DFT results

In4Sb2S9 in P21/m by r2SCAN+rVV10 -> formation energy -0.62 eV/atom
triclinic Ti<sub>7</sub>Ta<sub>8</sub>PtC<sub>16</sub> in P-1, triclinic by r2SCAN -> formation energy -0.71 eV/atom
YCu6In6 in Immm by r2SCAN -> formation energy -0.19 eV/atom
Cr5Se8 in C2/m by optB88-vdW -> formation energy -0.53 eV/atom
orthorhombic LiMg<sub>6</sub>Ga in Amm2, orthorhombic by r2SCAN -> formation energy -0.05 eV/atom
1T-TaSe<sub>2</sub> by r2SCAN+rVV10 -> formation energy -0.90 eV/atom
tetragonal AgIn<sub>3</sub>As<sub>2</sub>S<sub>2</sub> in P-4m2, tetragonal by r2SCAN+rVV10 -> formation energy -0.43 eV/atom
rhombohedral La<sub>2</sub>N in R-3m, rhombohedral by r2SCAN -> formation energy -1.01 eV/atom
alpha-La<sub>2</sub>S<sub>3</sub> by HSE06 -> formation energy -2.44 eV/atom [observed: formation enthalpy -1287 kJ/mol (orthorhombic)]
Sc2GeO5 in C2/c by r2SCAN -> formation energy -3.12 eV/atom
Hf2In5 in P4/mbm by r2SCAN+rVV10 -> formation energy -0.26 eV/atom
orthorhombic LaSbS<sub>3</sub> in Pna2<sub>1</sub>, orthorhombic by r2SCAN -> formation energy -1.38 eV/atom
Ca2Pd10H in Cmm2 by r2SCAN -> formation energy -0.35 eV/atom
tetragonal CuZn<sub>2</sub>AlS<sub>4</sub> in I-4, tetragonal by HSE06 -> formation energy -0.97 eV/atom
monoclinic Cs<sub>4</sub>TlBi<sub>3</sub> in P2<sub>1</sub>/c, monoclinic by r2SCAN+rVV10 -> formation energy -0.46 eV/atom
smirnite (Bi<sub>2</sub>O<sub>2</sub>(TeO<sub>3</sub>)) by HSE06 -> formation energy -1.11 eV/atom
tetragonal TaCd<sub>8</sub>Zn<sub>7</sub>Si<sub>16</sub>P<sub>32</sub> in I-4, tetragonal by r2SCAN -> formation energy -0.30 eV/atom
Ba2GdCu3O7 in Pmmm by r2SCAN -> formation energy -2.03 eV/atom
rhombohedral ScGa<sub>3</sub>S<sub>6</sub> in R3, rhombohedral by r2SCAN -> formation energy -0.98 eV/atom
rhombohedral HgInAsTe in R3m, rhombohedral by r2SCAN+rVV10 -> formation energy -0.23 eV/atom
cubic IrSbTe in P2<sub>1</sub>3, cubic by r2SCAN+rVV10 -> formation energy -0.49 eV/atom
Dy2TlN in P63/mmc by r2SCAN -> formation energy -1.18 eV/atom
monoclinic NaScSi<sub>2</sub>O<sub>6</sub> in C2/c, monoclinic by r2SCAN -> formation energy -3.16 eV/atom
monoclinic Zn<sub>2</sub>P<sub>2</sub>Se<sub>6</sub> in C2/m, monoclinic by r2SCAN+rVV10 -> formation energy -0.38 eV/atom
orthorhombic Sr<sub>2</sub>MoO<sub>4</sub> in Cmce, orthorhombic by r2SCAN+U+rVV10 -> formation energy -2.79 eV/atom
hexagonal CsYbS<sub>2</sub> in P6<sub>3</sub>/mmc, hexagonal by r2SCAN+rVV10 -> formation energy -1.94 eV/atom
monoclinic Ag<sub>2</sub>InGaO<sub>4</sub> in P2/m, monoclinic by r2SCAN+rVV10 -> formation energy -1.34 eV/atom
monoclinic Ba<sub>2</sub>SiTe<sub>2</sub>Se<sub>2</sub> in P2<sub>1</sub>/m, monoclinic by r2SCAN+rVV10 -> formation energy -1.53 eV/atom
Hf6Co16Si7 in Fm-3m by r2SCAN -> formation energy -0.61 eV/atom
Bi2Ge2S5 in P-3m1 by HSE06+D3 -> formation energy -0.29 eV/atom
Na2ZrTe3 in C2/m by r2SCAN+rVV10 -> formation energy -1.13 eV/atom
triclinic Sr<sub>7</sub>Zr<sub>8</sub>Sb(BO<sub>3</sub>)<sub>16</sub> in P1, triclinic by r2SCAN0 -> formation energy -3.13 eV/atom